Calculated properties

Within DFT (r2SCAN), Ca2Rh2CuSi3 (No. 38) is found to have a calculated bandgap energy of 0.00 eV. Cs2MgGeF6 (Fm-3m) was studied in r²SCAN+rVV10, where its volume per atom equals 16.1 Å^3/atom. CaMn4O5 (No. 87) was studied in r²SCAN+U, where its formation energy per atom equals -2.22 eV per atom. Within DFT (r2SCAN), ThCo2Si2 (No. 139) is found to have a net magnetic moment μ of 0.29 μ_B/atom. Within DFT (r2SCAN), Mn3Co4Ge (Im-3m) is found to have a D_calc of 8.53 g/cm^3, a crystal binding energy relative to isolated atoms of 4.24 eV per atom and a density of states at the Fermi level of 0.46 per eV per atom. Within r²SCAN+U, MnReO4 (No. 2) is found to have a largest site-resolved magnetic moment of 4.04 μ_B, a μ_0M_s of 0.00 T and an energy by which FM order is favored over the best competing order of -43.4 meV per magnetic atom. CrTc (No. 221) was studied in DFT (r2SCAN), where its formation energy per atom equals 0.14 eV per atom. UIr3B2 (No. 191) was studied in DFT (r2SCAN) (remark: the magnetic order is undecided), where its net magnetic moment μ equals 0.00 μ_B/atom. antiperovskite Mn3PdN (Pm-3m) was studied in DFT (r2SCAN), where its net magnetic moment μ equals 0.00 μ_B/atom. TaNiB (No. 62) was studied in the learned potential PET-OMATPES, at its own relaxed structure and not DFT's, where its equilibrium volume predicted by a machine-learned interatomic potential equals 10.86 Å^3/atom, its MLIP formation energy (MLIP-relaxed structures) equals -0.650 eV per atom and its ML-potential decomposition energy (negative if stable, all structures relaxed with the same potential) equals -18 meV per atom. RbSbF6 (No. 148) was studied in DFT (r2SCAN), where its formation energy per atom equals -2.79 eV per atom. Within DFT (r2SCAN), Cs2CrI4 (P4/mmm) is found to have a net magnetic moment μ of 0.00 μ_B/atom. Within DFT (r2SCAN), B2 ScIr is found to have a D_calc of 11.89 g/cm^3, a formation energy with respect to competing phases of -122 meV per atom, a crystal binding energy relative to isolated atoms of 6.70 eV per atom and a density of states at the Fermi level of 0.19 per eV per atom. Within r²SCAN+rVV10, CaIn2Sb2 (P63/mmc) is found to have a volume per atom of 31.7 Å^3/atom. Ag2BaGeS4 (No. 121) was studied in DD-r²SCANH with spin-orbit coupling, where its lowest direct band-to-band transition energy minus band gap in DD-r2SCANH equals 0.43 eV. BiCdO2I (No. 38) was studied in an optimally tuned hybrid (PBE-based, with a spin-orbit correction), where its calculated band gap indirectness (E_dir − E_g) from the optimally tuned hybrid equals 0.13 eV. Within hybrid DFT (HSE06), Cs3PbBr5 (C2/c) is found to have a calculated bandgap energy of 4.29 eV. Tb3ScS6 (R3) (compare: structure) was studied in RPBE against the same structure, where its DFT-RPBE total energy minus that of the lower structure reported for this attempt equals 0.0 meV per atom. SrMnO3 (Pm-3m) was studied in r²SCAN+U+rVV10 fit to orders, where its magnon bandwidth from energy mapping equals 43 meV, its Weiss constant from a fit to ordered spin states equals -369 K and its spin-wave velocity (total-energy mapping) equals 13.9 km s⁻¹. Cd3U2Cl12 (No. 147) was studied in r²SCAN+rVV10 (remark: the magnetic order is undecided), where its net magnetic moment μ equals 0.00 μ_B/atom. L12 Mn3Ir (Pm-3m) was studied in r²SCAN, by a search for non-collinear orders, where its net magnetisation with non-collinear spins allowed equals 0.00 μB per formula unit. Within DFT (r2SCAN), PtSnTe (No. 198) is found to have a D_calc of 10.46 g/cm^3, a formation energy with respect to competing phases of 14 meV per atom and a crystal binding energy relative to isolated atoms of 4.29 eV per atom. Within DFT (r2SCAN), SrAuP (No. 194) is found to have a volume per atom of 23.1 Å^3/atom. Tl2NiMn2O6 (R-3) was studied in r²SCAN+rVV10, where its volume per atom equals 14.6 Å^3/atom. Within DFT (r2SCAN), Fe3Co4Ga (No. 229) is found to have a formation energy per atom of -0.22 eV per atom. Within DFT (r2SCAN), RbNaCdO2 (No. 62) is found to have a net magnetic moment μ of 0.00 μ_B/atom. Within DFT-PBE, Sr2CoSbO6 (No. 225) (non-spin-polarized) is found to have a formation energy per atom of -1.87 eV per atom. Within hybrid DFT (HSE06), KAg3HfSe4 (P-43m) is found to have a net magnetic moment μ of 0.00 μ_B/atom. Cs2SrSn4 (P21/m) (temperature: 300, doping: 20) was studied in DFT (r2SCAN), where its Fermi surface complexity factor at 300 K for an electron concentration of 10²⁰ cm⁻³ equals 4.6, its best-to-worst-axis S²σ ratio at 300 K, at the electron concentration that maximises the best-axis S²σ equals 5.0, its p-type Fermi surface complexity factor N_v*K* at 10²⁰ cm⁻³ and 300 K equals 3.7 and its best-to-worst-axis S²σ ratio at 300 K, at the hole concentration that maximizes the best-axis S²σ equals 366.3. CsV2OSe2 (No. 123) was studied in r²SCAN+rVV10, where its formation energy per atom equals -1.71 eV per atom. Within DFT (r2SCAN), IrS2 (No. 205) (remark: the magnetic order is undecided) is found to have a largest site-resolved magnetic moment of 0.19 μ_B, a μ_0M_s of 0.17 T, a Fermi-level spin polarization magnitude of 23 % and an energy by which FM order is favored over the best competing order of 0.0 meV per magnetic atom. Within DFT (r2SCAN), Li4FeN2 (No. 71) is found to have a net magnetic moment μ of 0.36 μ_B/atom.